Computed values

[r²SCAN] CoAl₃O₆ (R3): largest squared coupling factor of the longitudinal thickness mode = 0.3 %, maximum longitudinal piezoelectric coefficient d33 = 0.9 pC/N, highest longitudinal piezoelectric stress constant = 0.33 C m⁻², max. clamped-film piezoelectric constant e31,f = 0.28 C m⁻², maximum longitudinal piezoelectric voltage coefficient = 10.2 mV m/N, maximum energy harvesting figure of merit e31,f²/ε = 0.8 GPa
[r2SCAN+rVV10] Cu3TaTe4 (P-43m): largest squared coupling factor of the longitudinal thickness mode = 0.2 %, maximum longitudinal piezoelectric coefficient d33 = 2.1 pC/N, highest longitudinal piezoelectric stress constant = 0.11 C m⁻², max. clamped-film piezoelectric constant e31,f = 0.10 C m⁻², maximum longitudinal piezoelectric voltage coefficient = 26.3 mV m/N, maximum energy harvesting figure of merit e31,f²/ε = 0.1 GPa